Calculated properties

* C16H12CoO6 (space group P21/c, No. 14): HSE06 theoretical energy band gap 3.18 eV
* Sr3In2Ge2 (space group Immm): HSE06 theoretical energy band gap 0.00 eV
* Al2O6SiSr (space group C2/c, No. 15): r²SCAN theoretical energy band gap 4.60 eV
* Br4Cs2NpO2 (space group C2/m, No. 12): r²SCAN+U theoretical energy band gap 1.55 eV
* IrNb4Rh3 (space group Pmmm, No. 47): r²SCAN theoretical energy band gap 0.00 eV
* TlScSeS (space group R3m): HSE06 theoretical energy band gap 1.10 eV
* AlMgPm3S7 (space group P63, No. 173): HSE06 (remark: 4f levels left out) theoretical energy band gap 3.46 eV
* CoLaSn5 (space group P4/mmm, No. 123): r²SCAN theoretical energy band gap 0.00 eV
* Pd2RhTe4 (space group C2/m): r²SCAN theoretical energy band gap 0.00 eV
* FeNiO8Pa2 (space group I-4, No. 82): r²SCAN+U theoretical energy band gap 1.29 eV
* RbVP2O7 (rubidium vanadium(III) diphosphate) (space group P21/c, No. 14): HSE06 theoretical energy band gap 3.20 eV
* Ba5Ga2Ge7 (space group C2/m): r²SCAN theoretical energy band gap 0.00 eV